Calculated properties

Formula; Space group; Case; Functional; Mean distance to the nearest neighbour [Å]; Shortest distance from C to its first shell of neighbours [Å]; Longest distance from C to its first shell of neighbours [Å]
ZrMoCN; P3m1; +3% uniaxial strain along [0001], other dimensions held; r2SCAN meta-GGA; 2.252; 2.197; 2.408